We ran ωB97M-V//r2SCAN+rVV10 on the reaction Zr(C2H5)3* + F* + Zn(C2H5)2(g) → Zr(C2H5)4* + ZnF(C2H5)(g) at a top Zr atom (originally bonded to 6 F; already out on the surface, 6.4 Å from its lattice site) on fluorinated monoclinic ZrO2(-111), with 18.0 F per nm² (in a rebuilt form of the surface, 1.33 nm² cell) (remark: not checked against measurements; includes a rearrangement of the surface; the surface has many rebuilt forms, and lower ones may exist; the surface is metastable, as it has a lower form) and found that its ΔE_uptake of the ligand is 1.94 eV.

We ran r2SCAN+rVV10 on the reaction Zr* + F* + iPrOH(g) → Zr(OiPr)* + HF(g) at the added Zr atom (originally bonded to 6 F) on β-ZrF4(100) with one added ZrF4 unit (1.54 nm² cell) (remark: not checked against measurements) and found that its ΔE_uptake of the ligand is -0.07 eV.

We ran HSE06-D3(BJ)//r2SCAN+rVV10 on the reaction In* + en(g) → In(en)* (en = ethylenediamine) at a top In atom (originally bonded to 6 F) on (01-12) InF3 (surface unit cell of 1.17 nm²) (remark: not checked against measurements) and found that its ΔE_uptake of the ligand is -2.46 eV.

We ran HSE06-D3(BJ)//r2SCAN+rVV10 on the reaction Ti(Me2amd)* + F* + H(Me2amd)(g) → Ti(Me2amd)2* + HF(g) (Me2amd = N,N'-dimethylacetamidinate) at a top Ti atom (originally bonded to 4 O and 2 F) on (101) facet of anatase TiO2, fluorinated with 10.3 F per nm² (surface unit cell of 1.16 nm²) (remark: not checked against measurements; a state may be metastable) and found that its ΔE_uptake of the ligand is 0.52 eV.

We ran RPBE//r2SCAN+rVV10 on the reaction Al* + NMe3(g) → Al(NMe3)* at a top Al atom (originally bonded to 5 F) on fivefold-coordinated site on the α-AlF3 (01-12) surface (surface unit cell of 1.92 nm²) (remark: not checked against measurements) and found that its ΔE_uptake of the ligand is -0.36 eV.

When the reaction La* + PEt3(g) → La(PEt3)* at a top La atom (originally bonded to 8 Cl) on (10-10) LaCl3 (surface unit cell of 1.96 nm²) is calculated with HSE06-D3(BJ)//r2SCAN+rVV10 (remark: not checked against measurements), the ΔE_uptake of the ligand is -1.52 eV.

When the reaction Zr(OCH3)* + F* + Si(CH3)3(OCH3)(g) → Zr(OCH3)2* + SiF(CH3)3(g) at the added Zr atom (originally bonded to 6 F) on β-ZrF4(100) plus one ZrF4 formula unit (surface unit cell of 1.54 nm²) is calculated with HSE06-D3(BJ)//r2SCAN+rVV10 (remark: not checked against measurements; a state may be metastable), the ΔE_uptake of the ligand is -0.43 eV.

When the reaction Al(OiPr)* + F* + iPrOH(g) → Al(OiPr)2* + HF(g) at a top Al atom (originally bonded to 3 O and 3 F) on fluorinated α-Al2O3 (0001) surface with an F coverage of 15.3 nm⁻² (surface unit cell of 1.37 nm²) is calculated with ωB97M-V//r2SCAN+rVV10 (remark: not checked against measurements; a state may be metastable), the ΔE_uptake of the ligand is 0.83 eV.

We ran RPBE//r2SCAN+rVV10 on the reaction ScBr* + F* + HBr(g) → ScBr2* + HF(g) at a top Sc atom (originally bonded to 6 F) on ScF3(100) at its sixfold site (1.62 nm² cell) (remark: not checked against measurements) and found that its ΔE_uptake of the ligand is 0.65 eV.